When an ordered substitutional alloy with C occupying 1/8 of the Al sites in aluminum nitride (P63mc) (wurtzite structure, neutral Al7CN8 cell of symmetry P3m1, in shear on (10-10) along [-12-10], other stresses relaxed) is calculated with HSE06 on r²SCAN geometries (remark: on a coarse k-mesh that may miss the band edges), the bandgap between the highest occupied and lowest unoccupied states at the maximum of the r2SCAN stress–strain curve (zero if the guest species contributes free carriers) is 0.00 eV.

We ran r2SCAN on an ordered substitutional alloy with Ti occupying 1/16 of the Si sites in silicon (Fd-3m) (neutral Si15Ti cell of symmetry F-43m, in shear on (111) along [11-2], other stresses relaxed) (remark: the structure may change to another form before the highest stress; on a coarse k-mesh that may miss the band edges) and found that its bandgap between the highest occupied and lowest unoccupied states at the maximum of the r2SCAN stress–strain curve (zero if the guest species contributes free carriers) is 0.00 eV.

We ran r2SCAN on gallium nitride (P63mc) (wurtzite structure, in shear on (11-22) along [11-2-3], other stresses relaxed) (remark: on a coarse k-mesh that may miss the band edges) and found that its E_g at the highest stress reached with r2SCAN is 1.82 eV.

When an ordered alloy with Be on 1 of 8 Ga sites in GaAs (F-43m) (neutral Ga7BeAs8 cell of symmetry F-43m, in tension along [111], other stresses relaxed) is calculated with HSE06 on r²SCAN geometries (remark: on a coarse k-mesh that may miss the band edges), the bandgap between the highest occupied and lowest unoccupied states at the maximum of the r2SCAN stress–strain curve (zero if the guest species contributes free carriers) is 0.00 eV.